DFT results

1. AlHfNZr2 in Cmcm: r²SCAN+SOC density of states within about 0.4 eV of the Fermi level 0.520 states/eV per atom
2. 1T-chromium ditelluride in P-3m1: rVV10 density of states within about 0.4 eV of the Fermi level 0.581 states/eV per atom, spin polarisation near the Fermi level 45.81 %, largest spin moment on one atom 2.739 μB, magnetocrystalline anisotropy per volume (positive for an easy axis) -2.137 MJ/m³, orbital moment of the most magnetic element 0.005 μB
3. VSb (vanadium antimonide) in P6/mmm: PBEsol density of states within about 0.4 eV of the Fermi level 0.847 states/eV per atom
4. Au2PdSe in Cmcm: r2SCAN density of states within about 0.4 eV of the Fermi level 0.340 states/eV per atom
5. FeCo3Ga2 in Cmmm: LDA (VWN) density of states within about 0.4 eV of the Fermi level 0.693 states/eV per atom, spin polarisation near the Fermi level -14.18 %, largest spin moment on one atom 2.734 μB
6. CrMnReTa4W in Pm, superlattice with 2/2 periodicity: r²SCAN+rVV10 density of states within about 0.4 eV of the Fermi level 0.563 states/eV per atom
7. Ru3V in Pm-3m: r²SCAN+SOC density of states within about 0.4 eV of the Fermi level 1.099 states/eV per atom
8. Mn3RhZr4 in P4/mmm: r2SCAN density of states within about 0.4 eV of the Fermi level 1.079 states/eV per atom, spin polarisation near the Fermi level -35.79 %, largest spin moment on one atom 3.459 μB
9. hcp niobium in P6_3/mmc: PBEsol density of states within about 0.4 eV of the Fermi level 1.320 states/eV per atom
10. AlNi2 in I4/mcm: HSE12s density of states within about 0.4 eV of the Fermi level 0.354 states/eV per atom
11. Cu2AuGaS4 in I-42m: PBEsol density of states within about 0.4 eV of the Fermi level 0.558 states/eV per atom
12. Ti6NiPt in F4132, 2 + 2 superlattice: WC density of states within about 0.4 eV of the Fermi level 1.323 states/eV per atom
13. AgCu2Pt in P2/m, superlattice with 1/1 periodicity: rSCAN density of states within about 0.4 eV of the Fermi level 0.340 states/eV per atom
14. NbTi in Pmmn: HISS density of states within about 0.4 eV of the Fermi level 1.203 states/eV per atom
15. CrIr3 in Pm-3m: SCAN density of states within about 0.4 eV of the Fermi level 0.603 states/eV per atom, spin polarisation near the Fermi level 41.61 %, largest spin moment on one atom 2.101 μB
16. TaTi in P-6m2, superlattice with 1/1 periodicity: r2SCAN density of states within about 0.4 eV of the Fermi level 1.349 states/eV per atom